{"formula": "(110) NiRh2S4 surface", "sg": "Fd-3m, #227", "case": "terminated by Rh0.25S0.5 (out of RhS2), with NiRhS2 beneath and, on the other side, terminated by Rh0.75S1.5 (out of RhS2), with NiRhS2 beneath", "xc": "DFT-r2SCAN", "mean surface energy γ [J/m^2]": 1.09, "tensile surface stress averaged over both faces and all in-plane directions [N/m]": 0.6}
{"formula": "ZnAl2S4 (zinc aluminum sulfide)", "sg": "Fd-3m, #227", "case": "S_Al", "xc": "r2SCAN with HSE06 band edges", "(+1/0) thermodynamic transition level above the valence band edge [eV]": 1.92, "donor ionization energy (+1/0) [eV]": 1.52, "acceptor ionization energy (0/-1) [eV]": 2.33, "(0/-1) thermodynamic transition level below the conduction band edge [eV]": 1.10}
{"formula": "(001) InTeS surface", "sg": "P21/c, #14", "case": "InTeS-terminated, with InTeS beneath", "xc": "r2SCAN+rVV10", "isotropic surface stress f (tensile positive) [N/m]": 0.7}
{"formula": "Y2Si2O7", "sg": "P21/m", "case": "Cl on O's site, site 4f at 0.33 0.08 0.59", "xc": "DFT-HSE06", "remark": "further charges may be stable", "(+1/-1) thermodynamic transition level above the valence band edge [eV]": 5.41, "(+1/-1) thermodynamic transition level below the conduction band edge [eV]": 1.66}